First-principles data

* CuBiO$_{3}$, (100) thin film, approximately 10 Å thick, indexed in the unit cell of the ordered structure: r²SCAN density of states within about 0.2 eV of the Fermi energy 0.448 states/eV per atom
* rhombohedral PdNi$_{3}$Se$_{6}$ [R3, no. 146], neutral Ni vacancy (VNi) (site 3 of 3), 30-atom supercell, referenced to the pure elements: BEEF-vdW (remark: doubtful: it includes the strain energy of another functional's geometry) defect formation enthalpy ΔH$_{f}$ 0.94 eV